- rhombohedral HgNa₄P₂ (No. 166), Ge_{P}, 1 out of 8: r2SCAN meta-GGA net spin magnetisation per cell 1 Bohr magnetons, largest atomic spin magnetic moment 0.191 Bohr magnetons
- D022 tantalum trialuminide(100) surface, film thickness 7.7 Å: r2SCAN meta-GGA surface energy σ 2.18 J m-2
- fcc La (Fm-3m): r²SCAN+SOC average DOS within approximately ±0.4 eV of the Fermi level 1.642 states/eV per atom
- rhombohedral ordered Zr₀.₅Ti₀.₅N (No. 166): DFT (PBEsol) cell volume per atom 10.6 Å^3/atom
- trigonal ordered MoS₀.₇₅Se₀.₅Te₀.₇₅ (No. 156), Re_{Mo} (site 2 of 4), 1 out of 12: PBE+D3(BJ) unit-cell edge length a 3.297 Å, lattice parameter c 25.51 Å, mean dopant–neighbour distance over the 6 closest atoms 2.605 Å, ΔV_atom/V_atom -0.615 %
- trigonal AuCuSn₂(112̄0) surface (No. 164), film thickness 4.3 Å: DFT-LDA (remark: doubtful: it includes the strain energy of another functional's geometry) surface energy σ 1.04 J m-2
- K2MgMnF6 (C2/m): DFT-LDA largest atomic spin magnetic moment 4.863 Bohr magnetons
- ZrTi2O (Cmmm), W substituting for Zr (14-fold site), 12.5% W: DFT (PBE) unit-cell edge length a 4.939 Å, b-axis length 8.059 Å, lattice parameter c 5.968 Å, mean dopant–neighbour distance over the 14 closest atoms 3.067 Å, ΔV_atom/V_atom -2.174 %
- tetragonal Mg₄P₂Se (No. 123), Sb_{Se}, 1 out of 4: r2SCAN meta-GGA energy of substitution 3.21 eV
- HfTa2C3 (I4/mmm), O substituting for C (next to 4 Hf and 2 Ta), 1 in 15: DFT (PBEsol) energy of substitution -3.29 eV
- trigonal Ge₃Si₂Sn(112̄0) surface (No. 156), film thickness: 4.0 Å, termination: H: DFT (PBEsol) calculated band gap 1.95 eV
- aluminum phosphide, film, in (110) orientation,, ≈12-Å-thick layer: HSE06@PBE CBM depth below vacuum 4.27 eV
- alpha-titanium(0001) surface, film thickness 6.9 Å: r2SCAN meta-GGA average DOS within approximately ±0.2 eV of the Fermi level 2.082 states/eV per atom
- tetragonal GaNi₆Si (No. 123), Co_{Ni} (next to 4 Ga and 8 Ni), 1 out of 24: MACE-MPA-0 (machine-learned potential) energy of substitution 0.39 eV
- rock-salt lead telluride(001) surface, film thickness 9.8 Å: DFT (PBEsol) CBM depth below vacuum 3.63 eV [experiment: PbTe (Fm-3m): electron affinity 4.6 eV]
- orthorhombic N₃NbTi₂ (No. 71): MACE-MPA-0 (machine-learned potential) K0 268 GPa